Calculated properties

formula & symmetry & system & theory & remark & result \\
\hline
Ag4Ge & P4/nbm & - & HSE06 hybrid DFT & doubtful & density of states within about 0.2 eV of the Fermi level 0.286 states/eV per atom \\
D022 VAl3 & I4/mmm & -1% biaxial strain in the (110) plane & TPSS & - & density of states within about 0.2 eV of the Fermi level 0.234 states/eV per atom; mean Fermi velocity 1.987 10⁵ m/s; energy relative to the unstrained cell 3.262 meV/atom; mean in-plane stress, positive in tension -3.516 GPa \\
ordered Ba0.5Sr0.5Cd & R3m & - & r2SCAN meta-GGA & - & density of states within about 0.2 eV of the Fermi level 0.830 states/eV per atom; mean Fermi velocity 3.506 10⁵ m/s; shear modulus (Hill average) 8.18 GPa; Young's modulus (Hill average) 20.79 GPa; elastic constant C11 42.90 GPa; elastic constant C12 14.31 GPa \\
YPt2Sn & P63/mmc & -3% [1-100] uniaxial strain & DFT (PBEsol) & - & density of states within about 0.2 eV of the Fermi level 0.442 states/eV per atom; energy relative to the unstrained cell 8.719 meV/atom; uniaxial stress, positive in tension -4.772 GPa \\
Ti2RhAl5 & C2/m & - & HSE06 hybrid DFT & - & density of states within about 0.2 eV of the Fermi level 0.374 states/eV per atom; shear modulus (Hill average) 65.99 GPa; Young's modulus (Hill average) 169.3 GPa; Poisson's ratio (Hill average) 0.283; longitudinal speed of sound in a polycrystal 6.953 km/s; transverse speed of sound in a polycrystal 3.826 km/s \\
Co2Al2Pb & P-3m1 & - & WC & - & density of states within about 0.2 eV of the Fermi level 0.713 states/eV per atom \\
Ru4Co2PdNi & Amm2 & - & AM05 & - & density of states within about 0.2 eV of the Fermi level 1.336 states/eV per atom; spin polarisation near the Fermi level -4.54 %; largest spin moment on one atom 1.263 μB \\
FePdNi & Amm2 & - & DFT-LDA & - & density of states within about 0.2 eV of the Fermi level 0.834 states/eV per atom; spin polarisation near the Fermi level -68.98 %; largest spin moment on one atom 2.832 μB \\
Ni2Cu3Pt3Al2 & Pm & - & DFT-LDA & - & density of states within about 0.2 eV of the Fermi level 0.786 states/eV per atom; spin polarisation near the Fermi level -26.11 %; largest spin moment on one atom 0.326 μB \\
La5CoSn & P4/mmm & (001) biaxial strain, ε = -3.6% & HSE06 hybrid DFT & doubtful & density of states within about 0.2 eV of the Fermi level 0.778 states/eV per atom \\
Ba2GaSe & Cmcm & +4.5% shear strain between [100] and [001] & DFT-LDA & - & density of states within about 0.2 eV of the Fermi level 0.630 states/eV per atom \\
Ta2Ga3 & P-1 & - & DFT (PBEsol) & doubtful: it relaxed to a cell whose proportions differ from the given one's by over 8% & density of states within about 0.2 eV of the Fermi level 0.404 states/eV per atom \\
W3Pt2 & P63/mmc & - & PBEsol+SOC & - & density of states within about 0.2 eV of the Fermi level 1.092 states/eV per atom \\
SnReSe4 & P2/m & - & rev-vdW-DF2 & - & density of states within about 0.2 eV of the Fermi level 0.672 states/eV per atom; spin polarisation near the Fermi level 17.49 %; largest spin moment on one atom 0.727 μB \\
HfTe2 (hafnium ditelluride) & P63mc & - & r²SCAN+D3(BJ) & - & density of states within about 0.2 eV of the Fermi level 0.188 states/eV per atom; shear modulus (Hill average) 17.27 GPa; Young's modulus (Hill average) 42.55 GPa; elastic constant C11 79.44 GPa; elastic constant C12 15.53 GPa; elastic constant C13 8.69 GPa \\
PtPdGe2Si2 & R-3m & - & HSE06 hybrid DFT & - & density of states within about 0.2 eV of the Fermi level 0.295 states/eV per atom \\
AlB3NP3 & Pm & - & GFN1-xTB (tight binding) & - & density of states within about 0.2 eV of the Fermi level 0.042 states/eV per atom \\
Y3PbC & Pm-3m & (110) biaxial strain, ε = +0.8% & TM & - & density of states within about 0.2 eV of the Fermi level 0.476 states/eV per atom; energy relative to the unstrained cell 1.659 meV/atom; mean in-plane stress, positive in tension 1.473 GPa \\
In4Cd3 & R-3m & - & r2SCAN meta-GGA & doubtful & density of states within about 0.2 eV of the Fermi level 0.429 states/eV per atom \\
Ag2CuIn4 & C2/m & - & DFT (PBEsol) & - & density of states within about 0.2 eV of the Fermi level 0.369 states/eV per atom \\
Ba2CuO2F2 & I4/mmm & at 8 GPa & TM & - & density of states within about 0.2 eV of the Fermi level 0.102 states/eV per atom \\
Ag5Pd3 & P2/m & - & N12 & - & density of states within about 0.2 eV of the Fermi level 0.363 states/eV per atom \\
WMo5N3 & P3m1 & (0001) biaxial strain, ε = +2% & vdW-DF-C09 & - & density of states within about 0.2 eV of the Fermi level 0.608 states/eV per atom \\
Rb2Sc2Bi2S & I4/mmm & in the unit cell of Cs2Sc2Bi2S & DFT-LDA & - & density of states within about 0.2 eV of the Fermi level 0.274 states/eV per atom \\